With ωB97M-V//ωB97X-D3(BJ), we obtain for gaseous PdCl(tmeda) (name: chloro(tetramethylethylenediamine)palladium) (remark: not checked against measurements) an AEA (anion rearranges) of 0.89 eV.
Calculations on gaseous B(NHtBu)2 (name: bis(tert-butylamido)boron) with ωB97M-V//ωB97X-D3(BJ) (remark: not checked against measurements) yield an adiabatic EA of 0.26 eV.
With PBE0-D3(BJ)//ωB97X-D3(BJ), we obtain for gaseous NbCl5(NCMe) (name: (acetonitrile)pentachloroniobium) (remark: not checked against measurements; the ion may have a lower form) an adiabatic EA (anion relaxes to weakly associated fragments) of 2.86 eV.
Calculations on gaseous AuCl (name: gold monochloride) with CCSD(T)//ωB97X-D3(BJ) yield an adiabatic EA of 2.15 eV.
With PBE0-D3(BJ)//ωB97X-D3(BJ), we obtain for gaseous SnF4(C2H4) (name: (ethylene)tetrafluorotin) (remark: not checked against measurements) an adiabatic EA (anion relaxes to weakly associated fragments) of 2.26 eV and a VDE of the anion (dissociated into weakly bound fragments) of 3.91 eV.
Calculations on gaseous Zn(allyl)2 (name: bis(allyl)zinc) with ωB97M-V//ωB97X-D3(BJ) (remark: not checked against measurements) yield an adiabatic EA of 0.02 eV and a vertical detachment energy (VDE) of the anion of 0.77 eV.
With r2SCAN-D4//ωB97X-D3(BJ), we obtain for gaseous RhO2 (name: rhodium dioxide) an adiabatic EA of 2.53 eV.
With CCSD(T)//ωB97X-D3(BJ), we obtain for gaseous GeMe3(O2CH) (name: (formato)trimethylgermane) (remark: not checked against measurements; the ion is at best metastable) an adiabatic EA (anion relaxes to weakly associated fragments) of -0.63 eV and a VDE of the anion (dissociated into weakly bound fragments) of 3.16 eV.
With B2GP-PLYP-D3(BJ)//ωB97X-D3(BJ), we obtain for gaseous TaOCl (name: chlorooxotantalum) (remark: not checked against measurements; a ground state's spin is unsure; lacks the spin-orbit correction; lacks much of the ion's spin-orbit lowering) an adiabatic EA of 1.72 eV.
With ωB97M-V//ωB97X-D3(BJ), we obtain for gaseous CoCl(CO)3 (name: tricarbonylchlorocobalt) (remark: not checked against measurements; unsure, as CCSD(T) disagrees; a ground state's spin is unsure) an adiabatic EA of 1.68 eV.
With ωB97M-V//ωB97X-D3(BJ), we obtain for gaseous CoCl(thf) (name: chloro(tetrahydrofuran)cobalt) (remark: not checked against measurements) an adiabatic EA (anion relaxes to weakly associated fragments) of 0.34 eV.
Calculations on gaseous Cr(CO)4(PMe3) (name: tetracarbonyl(trimethylphosphine)chromium) with B2GP-PLYP-D3(BJ)//ωB97X-D3(BJ) (remark: not checked against measurements; spin-contaminated) yield an adiabatic EA of 1.23 eV and a vertical detachment energy (VDE) of the anion of 1.62 eV.
With ωB97M-V//ωB97X-D3(BJ), we obtain for gaseous WCl4(py) (name: tetrachloro(pyridine)tungsten) (remark: not checked against measurements) an adiabatic EA of 2.06 eV.
With ωB97M-V//ωB97X-D3(BJ), we obtain for gaseous NbCl4(SMe2) (name: tetrachloro(dimethyl sulfide)niobium) (remark: not checked against measurements) an adiabatic EA of 2.49 eV.
With ωB97M-V//ωB97X-D3(BJ), we obtain for gaseous InF3(CO) (name: carbonyltrifluoroindium) (remark: not checked against measurements) an adiabatic EA (anion relaxes to weakly associated fragments) of 2.13 eV and a VDE of the anion (dissociated into weakly bound fragments) of 3.66 eV.
Calculations on gaseous CoFCl(tmeda) (name: chlorofluoro(tetramethylethylenediamine)cobalt) with B2GP-PLYP-D3(BJ)//ωB97X-D3(BJ) (remark: not checked against measurements; spin-contaminated) yield an adiabatic EA (anion relaxes to weakly associated fragments) of 0.11 eV and a VDE of the anion (dissociated into weakly bound fragments) of 2.47 eV.